Computed values

YCoSi2 (Cmcm) by r2SCAN+SOC + Boltzmann transport (remark: the same calculation in r2SCAN missed its lab check) => electron-phonon resistivity at 673 K along [100] 51.5 μΩ cm, electron-phonon resistivity at 673 K along [010] 182 μΩ cm, ρc(673 K), phonon-limited 39.9 μΩ cm, ρph,avg at 673 K (average over directions) 60.0 μΩ cm
D1a WNi4 by r2SCAN + Boltzmann transport (remark: this method missed its lab check) => electron-phonon resistivity at 673 K along [100] 74.0 μΩ cm, ρc(673 K), phonon-limited 45.2 μΩ cm, ρph,avg at 673 K (average over directions) 61.0 μΩ cm